Calculated properties

monoclinic CSi4Sn3 [Pm], +1.6% axial strain in the [100] direction by MACE-MPA-0 (machine-learned potential) → strain energy 0.879 meV per atom, uniaxial stress (+ tensile, − compressive) 0.796 GPa
trigonal GeSi3 [P3m1], biaxial ε_∥ = -2%, (10-10) plane by Tersoff (force field) → strain energy 9.987 meV per atom, average of the two in-plane principal stresses (tension taken as positive) -3.963 GPa
hexagonal BaCl2, -3% axial strain in the [0001] direction by DFT (PBEsol) → strain energy 3.364 meV per atom, uniaxial stress (+ tensile, − compressive) -1.196 GPa
Ga6AsSb5 [Cm], +1% biaxial strain in the (001) plane by DFT (PBEsol) → strain energy 1.709 meV per atom, average of the two in-plane principal stresses (tension taken as positive) 1.094 GPa
cubic barium zirconium tin oxide (Ba2ZrSnO6) [Fm-3m], biaxial ε_∥ = -1%, (001) plane by PET-OMat-S (machine-learned potential) → strain energy 2.802 meV per atom, average of the two in-plane principal stresses (tension taken as positive) -3.056 GPa
tetragonal Fe2Co3Ni3 intermetallic [P-4m2], biaxial ε_∥ = +0.75%, (001) plane by MACE-MPA-0 (machine-learned potential) → strain energy 0.716 meV per atom, average of the two in-plane principal stresses (tension taken as positive) 1.343 GPa
ScSnGeSbSe5 [P3m1], -1% biaxial strain in the (0001) plane by r2SCAN0 (remark: doubtful: it includes the strain energy of another functional's geometry) → strain energy -3.629 meV per atom
SnPtS4, sheet, +3% uniaxial strain along a shortest lattice vector, other dimensions held by PET-OMAD-S (machine-learned potential) → strain energy 7.423 meV per atom, uniaxial stress (tension positive) 2.108 N/m
rhombohedral magnesium zinc tin oxide (MgZnSn2O6) [R3], biaxial ε_∥ = +1.2%, (0001) plane by PBE+D3(BJ) → strain energy 3.278 meV per atom, average of the two in-plane principal stresses (tension taken as positive) 3.772 GPa
orthorhombic hafnium zirconium molybdenum silicide (HfZrMo2Si2) [Pmc21], biaxial ε_∥ = +1.6%, (001) plane by PET-OMat-S (machine-learned potential) → strain energy 8.204 meV per atom, average of the two in-plane principal stresses (tension taken as positive) 4.680 GPa
GaAl5As6 [Cm], +2% uniaxial strain along [100], other dimensions held by PET-OMAD-S (machine-learned potential) → strain energy 3.393 meV per atom, uniaxial stress (+ tensile, − compressive) 2.348 GPa
Al3P2As [P3m1], +0.75% biaxial strain in the (10-10) plane by DFT (PBEsol) → strain energy 1.125 meV per atom, average of the two in-plane principal stresses (tension taken as positive) 1.176 GPa
ZrSi3O8 [Fmm2], -1.5% biaxial strain in the (100) plane by DFT (r2SCAN) → strain energy 4.418 meV per atom, average of the two in-plane principal stresses (tension taken as positive) -1.978 GPa
monoclinic indium gallium oxide (InGaO3) [Cm], uniaxial [010] strain of +1.5%, laterally clamped by DFT (PBEsol) → strain energy 1.646 meV per atom, uniaxial stress (+ tensile, − compressive) 3.315 GPa
rhombohedral strontium hafnium oxide (Sr2Hf7O16) [R-3], biaxial ε_∥ = -0.75%, (0001) plane by MACE-MPA-0 (machine-learned potential) → strain energy 1.478 meV per atom, average of the two in-plane principal stresses (tension taken as positive) -2.508 GPa
In4Sb3P [P-43m], +1.5% uniaxial strain along [110] by MACE-MPA-0+D3(BJ) (machine-learned potential) → strain energy 1.071 meV per atom, uniaxial stress (+ tensile, − compressive) 0.699 GPa
orthorhombic lithium silver antimonide (Li2AgSb) [Cmcm], biaxial ε_∥ = +0.8%, (001) plane by DFT-LDA → strain energy 0.544 meV per atom, average of the two in-plane principal stresses (tension taken as positive) 0.570 GPa
trigonal tin silicide (SnSi2) [P3m1], biaxial ε_∥ = -3.6%, (0001) plane by GFN1-xTB (tight binding) → strain energy 16.48 meV per atom, average of the two in-plane principal stresses (tension taken as positive) -2.365 GPa
tetragonal Cd3SeTe2 [I-4m2], -1.2% axial strain in the [100] direction by bond-order (force field) → strain energy 0.702 meV per atom, uniaxial stress (+ tensile, − compressive) -0.616 GPa
monoclinic Ge4SeSn3Te6 [Cm], biaxial ε_∥ = -1%, (001) plane by DFT (PBEsol) → strain energy 1.120 meV per atom, average of the two in-plane principal stresses (tension taken as positive) -0.610 GPa
monoclinic barium gallium arsenide (BaGa2As2) [P21/c], biaxial ε_∥ = -4.5%, (010) plane by DFT (PBEsol) (remark: doubtful) → strain energy 32.41 meV per atom
orthorhombic lanthanum rhenium oxide (La3ReO8) [Cmcm], -0.5% axial strain in the [100] direction by MACE-MPA-0+D3(BJ) (machine-learned potential) → strain energy 0.114 meV per atom, uniaxial stress (+ tensile, − compressive) -0.519 GPa
trigonal indium gallium nitride (In3GaN4) [P3m1], biaxial ε_∥ = +1%, (0001) plane by GFN1-xTB (tight binding) → strain energy 1.405 meV per atom, average of the two in-plane principal stresses (tension taken as positive) 1.380 GPa
trigonal tin silicide (SnSi11) [P3m1], biaxial ε_∥ = -0.75%, (0001) plane by PET-OMat-S (machine-learned potential) → strain energy 1.342 meV per atom, average of the two in-plane principal stresses (tension taken as positive) -1.369 GPa